Calculated properties

H interstitial close to the Ge(001)/GeO₂ interface (5.0 Å into the amorphous GeO2 from interface 1, bonded to 1 O at charge +1, bonded to 1 O at charge -1) was studied in HISS (remark: one site in one model; a metastable level in HSE06; includes a wider rearrangement of the stack; the H stays a proton, with its electrons on the stack's own atoms; not converged with the cell's size; the same calculation in HSE06 missed its lab check), where its ε(0/-1) − E_VBM, Ge equals 0.66 eV.

an Sb-for-Ge substitution at the (Ge2O)≡Ge• dangling-bond site near HfO₂ on Ge(001) (0.3 Å into the Ge from interface 2, the lower (001) face of Ge against HfO2) was studied in TASK (remark: one site in one model; the same calculation in HSE06 missed its lab check), where its ε(0/-1) − E_VBM, Ge equals 0.60 eV.